Calculated properties

With ωB97X-D3(BJ), we obtain for gaseous BiBr3⁻ (doublet, anion of: bismuth tribromide) a distance from the Bi centre to the nearest ligand Br atom of 2.633 Å, a max. central atom-ligand distance d(Bi-Br) of 2.796 Å, a smallest angle subtended at bismuth by two bonded bromine atoms of 103 degrees and a largest Br–Bi–Br bond angle of 154 degrees.